non-crystalline In-Zn oxide of metal composition In:Zn = 1:5, O atom (bonded to 4 Zn; 3.59 Å from the defect) at interstitial H (charge +1; as a hydroxyl; nearest metals Zn at 2.4 Å, Zn at 2.6 Å, Zn at 2.6 Å, Zn at 2.8 Å and Zn at 2.9 Å)
functional: LAK on r²SCAN geometries
remark: such values missed their lab check; a learned potential made the glass; includes a lasting rearrangement of the glass
¹⁷O quadrupolar coupling constant C_Q: -1.93 MHz

non-crystalline Ga-Zn oxide of metal composition Ga:Zn = 1:2, O atom (bonded to 2 Ga and 1 Zn; 3.06 Å from the defect) (the lower in coupling of 2 such) at interstitial H (charge +1; as a hydroxyl; nearest metals Zn at 2.4 Å, Zn at 2.5 Å, Ga at 2.6 Å, Zn at 2.7 Å and Ga at 3.4 Å)
functional: r²SCAN
remark: such values missed their lab check; a learned potential made the glass; includes a lasting rearrangement of the glass
¹⁷O quadrupolar coupling constant C_Q: 4.19 MHz
electric field gradient asymmetry parameter: 0.57

amorphous mixed oxide of indium, gallium and zinc in the atomic proportions 5:1:6, O atom (bonded to 4 Zn; 3.81 Å from the defect) at interstitial H (charge -1; as a hydroxyl; nearest metals Zn at 2.3 Å, Zn at 2.6 Å, In at 2.7 Å, In at 2.9 Å and In at 2.9 Å)
functional: r²SCAN
remark: such values missed their lab check; a learned potential made the glass; it may ionize in a larger cell; metals trap two of the electrons, and in HSE06 such forms are almost never as stable as charge +1; includes a lasting rearrangement of the glass
¹⁷O quadrupolar coupling constant C_Q: -1.93 MHz
electric field gradient asymmetry parameter: 0.86

amorphous mixed oxide of indium, gallium and zinc in the atomic proportions 2:1:2, O atom (bonded to 3 In and 1 Zn at 1.96 to 2.50 Å), defect-free, quenched sample 7
functional: r²SCAN with semicore states
remark: such values missed their lab check; a learned potential made the glass; the sign means little, as η is near 1
¹⁷O quadrupolar coupling constant C_Q: -1.21 MHz

non-crystalline In-Ga oxide of metal composition In:Ga = 1:1, O atom (bonded to 1 In and 2 Ga; 2.66 Å from the defect) at an O vacancy (charge 0; the missing O was bonded to 2 In and 2 Ga; nearest metals Ga at 1.3 Å, In at 1.9 Å, In at 2.2 Å, Ga at 2.6 Å and Ga at 3.6 Å)
functional: LAK on r²SCAN geometries
remark: such values missed their lab check; a learned potential made the glass
¹⁷O quadrupolar coupling constant C_Q: 5.20 MHz

amorphous In-Ga-Zn oxide (In:Ga:Zn = 4:1:1), O atom (bonded to 1 In, 1 Ga and 1 Zn; 3.85 Å from the defect) at an O vacancy (charge 0; the missing O was bonded to 2 In, 1 Ga and 1 Zn; nearest metals Zn at 1.7 Å, Ga at 2.0 Å, In at 2.4 Å, In at 2.6 Å and Ga at 3.2 Å)
functional: r²SCAN
remark: such values missed their lab check; a learned potential made the glass
¹⁷O quadrupolar coupling constant C_Q: 5.06 MHz
electric field gradient asymmetry parameter: 0.40

non-crystalline In-Ga oxide of metal composition In:Ga = 3:1, O atom (bonded to 2 In and 1 Ga; 2.52 Å from the defect) at interstitial H (charge -1; as a hydroxyl; nearest metals Ga at 2.3 Å, In at 2.4 Å, Ga at 2.6 Å, In at 2.6 Å and In at 3.4 Å)
functional: LAK on r²SCAN geometries
remark: such values missed their lab check; a learned potential made the glass; it may ionize in a larger cell; metals trap two of the electrons, and in HSE06 such forms are almost never as stable as charge +1
¹⁷O quadrupolar coupling constant C_Q: 5.37 MHz

amorphous mixed oxide of indium, gallium and zinc in the atomic proportions 1:2:1, O atom (bonded to 1 In and 2 Ga at 1.85 to 2.06 Å), defect-free, quenched sample 6
functional: r²SCAN with semicore states
remark: such values missed their lab check; a learned potential made the glass
¹⁷O quadrupolar coupling constant C_Q: 5.86 MHz

amorphous Ga2O3, O atom (bonded to 3 Ga; 2.49 Å from the defect) at an O vacancy holding one H (charge +1; as H on metal; the missing O was bonded to 3 Ga; nearest metals Ga at 1.8 Å, Ga at 2.1 Å, Ga at 2.4 Å, Ga at 3.2 Å and Ga at 3.5 Å)
functional: HSE06 on r²SCAN geometries
remark: such values missed their lab check; a learned potential made the glass
¹⁷O quadrupolar coupling constant C_Q: 6.68 MHz

non-crystalline In-Zn oxide of metal composition In:Zn = 1:2, O atom (bonded to 1 In and 3 Zn; to 2 In and 2 Zn without the defect; 3.62 Å from the defect) at interstitial H (charge -1; as a hydroxyl; nearest metals In at 2.5 Å, In at 2.6 Å, In at 2.8 Å, In at 2.9 Å and In at 3.3 Å)
functional: LAK on r²SCAN geometries
remark: such values missed their lab check; a learned potential made the glass; metals trap two of the electrons, and in HSE06 such forms are almost never as stable as charge +1; includes a lasting rearrangement of the glass
¹⁷O quadrupolar coupling constant C_Q: -1.92 MHz

non-crystalline In-Zn oxide of metal composition In:Zn = 5:1, O atom (bonded to 3 In and 1 Zn at 2.01 to 2.50 Å), defect-free, quenched sample 7
functional: r²SCAN with semicore states
remark: such values missed their lab check; a learned potential made the glass
¹⁷O quadrupolar coupling constant C_Q: 2.81 MHz

non-crystalline In-Zn oxide of metal composition In:Zn = 2:1, O atom (bonded to 2 In and 2 Zn; 3.51 Å from the defect) at an O vacancy holding one H (charge -1; as H on metal; the missing O was bonded to 3 In and 1 Zn; nearest metals In at 1.9 Å, In at 2.1 Å, In at 2.6 Å, Zn at 2.7 Å and In at 2.9 Å)
functional: r²SCAN
remark: such values missed their lab check; a learned potential made the glass; it may ionize in a larger cell; metals trap two of the electrons, and in HSE06 such forms are almost never as stable as charge +1; the sign means little, as η is near 1
¹⁷O quadrupolar coupling constant C_Q: 2.25 MHz
electric field gradient asymmetry parameter: 0.90

amorphous mixed oxide of indium, gallium and zinc in the atomic proportions 3:2:1, O atom (bonded to 2 In and 2 Ga; 3.41 Å from the defect) at an O vacancy holding one H (charge -1; as H on metal; the missing O was bonded to 1 In, 1 Ga and 1 Zn; nearest metals In at 1.9 Å, Ga at 2.0 Å, Zn at 2.4 Å, In at 2.5 Å and Ga at 3.0 Å)
functional: LAK on r²SCAN geometries
remark: such values missed their lab check; a learned potential made the glass; it may ionize in a larger cell; metals trap two of the electrons, and in HSE06 such forms are almost never as stable as charge +1; includes a lasting rearrangement of the glass
¹⁷O quadrupolar coupling constant C_Q: -3.33 MHz

amorphous mixed oxide of indium, gallium and zinc in the atomic proportions 2:1:3, O atom (bonded to 1 In and 2 Ga; 2.82 Å from the defect) at an O vacancy (charge +2; the missing O was bonded to 1 Ga and 3 Zn; nearest metals Zn at 2.3 Å, Zn at 2.4 Å, Zn at 2.6 Å, Ga at 3.0 Å and Zn at 3.4 Å)
functional: LAK on r²SCAN geometries
remark: such values missed their lab check; a learned potential made the glass
¹⁷O quadrupolar coupling constant C_Q: 4.67 MHz

amorphous Ga-Zn oxide (Ga:Zn = 5:1), O atom (bonded to 2 Ga and 1 Zn at 1.84 to 2.16 Å), defect-free, quenched sample 7
functional: LAK on r²SCAN geometries
remark: such values missed their lab check; a learned potential made the glass
¹⁷O quadrupolar coupling constant C_Q: 5.47 MHz

amorphous In2O3, O atom (neighbours In at 2.11 Å (which has 5 O), In at 2.14 Å (5 O), In at 2.33 Å (6 O), In at 2.39 Å (6 O); 2.53 Å from the defect) at an O vacancy (charge +2; the missing O was bonded to 3 In; nearest metals In at 2.3 Å, In at 2.3 Å, In at 2.6 Å, In at 3.0 Å and In at 3.5 Å)
functional: LAK on r²SCAN geometries
remark: such values missed their lab check; a learned potential made the glass; includes a lasting rearrangement of the glass
¹⁷O quadrupolar coupling constant C_Q: 3.90 MHz
electric field gradient asymmetry parameter: 0.41

amorphous mixed oxide of indium, gallium and zinc in the atomic proportions 1:3:6, O atom (bonded to 1 In, 1 Ga and 1 Zn; 3.67 Å from the defect) at an O vacancy (charge +2; the missing O was bonded to 3 In and 1 Zn; nearest metals Zn at 2.4 Å, In at 2.4 Å, In at 2.5 Å, In at 2.7 Å and In at 2.9 Å)
functional: r²SCAN
remark: such values missed their lab check; a learned potential made the glass; includes a lasting rearrangement of the glass
¹⁷O quadrupolar coupling constant C_Q: 4.95 MHz
electric field gradient asymmetry parameter: 0.64

non-crystalline In-Ga oxide of metal composition In:Ga = 1:5, O atom (bonded to 3 Ga; 3.13 Å from the defect) at an O vacancy with two H 4.2 and 7.2 Å away (charge +2; as one H on metal and a hydroxyl; the missing O was bonded to 3 Ga; the metals nearest to the vacant site are Ga at 1.9 Å, Ga at 2.2 Å, Ga at 2.3 Å, Ga at 3.0 Å and Ga at 3.0 Å)
functional: HSE06 on r²SCAN geometries
remark: such values missed their lab check; a learned potential made the glass
¹⁷O quadrupolar coupling constant C_Q: 5.40 MHz

non-crystalline Ga-Zn oxide of metal composition Ga:Zn = 1:5, O atom (bonded to 4 Zn; 2.91 Å from the defect) at an O vacancy holding two H (charge +2; as one H on metal and a hydroxyl; the missing O was bonded to 4 Zn; nearest metals Zn at 1.9 Å, Zn at 2.0 Å, Zn at 2.4 Å, Zn at 2.7 Å and Zn at 3.5 Å)
functional: r²SCAN
remark: such values missed their lab check; a learned potential made the glass; the sign means little, as η is near 1
¹⁷O quadrupolar coupling constant C_Q: -2.39 MHz
electric field gradient asymmetry parameter: 0.94

non-crystalline Ga-Zn oxide of metal composition Ga:Zn = 2:1, O atom (bonded to 2 Ga and 2 Zn at 1.85 to 2.36 Å), defect-free, quenched sample 3
functional: LAK on r²SCAN geometries
remark: such values missed their lab check; a learned potential made the glass
¹⁷O quadrupolar coupling constant C_Q: -3.95 MHz

non-crystalline In-Ga oxide of metal composition In:Ga = 2:1, O atom (bonded to 2 In and 1 Ga; 3.40 Å from the defect) at interstitial H (charge -1; as H on metal; nearest metals In at 1.8 Å, In at 2.0 Å, Ga at 2.4 Å, Ga at 3.3 Å and Ga at 3.6 Å)
functional: r²SCAN
remark: such values missed their lab check; a learned potential made the glass; usually not the lowest form at this charge
¹⁷O quadrupolar coupling constant C_Q: 5.11 MHz
electric field gradient asymmetry parameter: 0.53

non-crystalline Ga-Zn oxide of metal composition Ga:Zn = 1:1, O atom (bonded to 2 Ga and 1 Zn at 1.88 to 1.94 Å), defect-free, quenched sample 5
functional: r²SCAN with semicore states
remark: such values missed their lab check; a learned potential made the glass
¹⁷O quadrupolar coupling constant C_Q: 4.90 MHz

amorphous mixed oxide of indium, gallium and zinc in the atomic proportions 1:1:2, O atom (bonded to 1 In and 3 Zn; 2.93 Å from the defect) at an O vacancy (charge +2; the missing O was bonded to 4 Zn; nearest metals Zn at 1.9 Å, Zn at 2.2 Å, Zn at 2.4 Å, Zn at 2.7 Å and Zn at 2.9 Å)
functional: LAK on r²SCAN geometries
remark: such values missed their lab check; a learned potential made the glass
¹⁷O quadrupolar coupling constant C_Q: 1.86 MHz

amorphous In-Zn oxide (In:Zn = 1:3), O atom (bonded to 1 In and 3 Zn; 3.49 Å from the defect) at an O vacancy holding one H (charge -1; as H on metal; the missing O was bonded to 1 In and 3 Zn; nearest metals Zn at 1.5 Å, Zn at 1.9 Å, In at 2.2 Å, Zn at 2.7 Å and Zn at 2.9 Å)
functional: HSE06 on r²SCAN geometries
remark: such values missed their lab check; a learned potential made the glass; it may ionize in a larger cell; metals trap two of the electrons, and in HSE06 such forms are almost never as stable as charge +1
¹⁷O quadrupolar coupling constant C_Q: 1.09 MHz